Calculated properties

Task: estimate the HSE06 ΔSCF on r2SCAN+rVV10 geometries result for a C atom (in C2H7O3Si; bonded to 3 H and O; one of 2 alike) of the adsorbed product of the step O-Si(nPr)(OMe)2* + H2O → O-Si(OH)(OMe)2* + C3H8 (earlier: Si(nPr)(OMe)3 binds at O-H and loses OMe as MeOH) on α-cristobalite SiO<sub>2</sub>(101) with 4.9 Q³ silanols/nm² (θ = 0.61 nm⁻²) (remark: not checked against measurements; the product may have lower forms).
Answer: core-level C 1s binding-energy shift (relative to C bonded to 3 H and O in gaseous Si(nPr)(OMe)3) -0.16 eV

Q: What does r2SCAN+rVV10 give for a t-ZrO<sub>2</sub> (100) slab in vacuum (P42/nmc, 8 cation layers) (+3% biaxially strained bare slab, indexed to a 3.6 × 3.6 × 5.2 Å cell) (remark: not checked against measurements)?
A: The normal stress along the film's 5.36 Å in-plane cell edge for bulk material under identical strain (compression negative) is 7.76 GPa, the in-plane normal stress of the equally strained bulk transverse to the 5.36 Å lattice vector (positive in tension) is 6.68 GPa and the magnitude of the in-plane shear component of the bulk stress tensor at the same strain (x along the 5.36 Å cell vector) is 0.03 GPa.

Q: What does DLPNO-CCSD(T)/CBS//B3LYP-D4 plus ωB97M-V/SMD solvation give for the SiHF(SiH<sub>3</sub>)<sub>2</sub> + H<sub>2</sub>O<sub>2</sub> reaction yielding SiHF(SiH<sub>3</sub>)(OSiH<sub>3</sub>) + H<sub>2</sub>O in water (purely implicit solvation in pure water, undissociated molecules at 1 M) (remark: checked against only a few measurements)?
A: The reaction Gibbs energy Δ<sub>r</sub>G at 25 °C is -537.2 kJ/mol.

Task: estimate the DFT-HSE06 result for the Ru interstitial (Ru<sub>i</sub>) in monoclinic HfO<sub>2</sub> (space group P2<sub>1</sub>/c, #14) (charge +3, spin 1/2, about Ci symmetry, nucleus: Hf with 7 O at 2.03 to 2.22 Å, 3.0 Å from the atom with the most spin, mean of 2 alike) (remark: hardly checked against measurements for such a metal; the isotropic part lacks core polarization).
Answer: isotropic hyperfine coupling constant of ¹⁷⁷Hf 7.14 MHz and dipolar ¹⁷⁷Hf hyperfine coupling constant T (A∥ = a<sub>iso</sub> + 2T) 0.39 MHz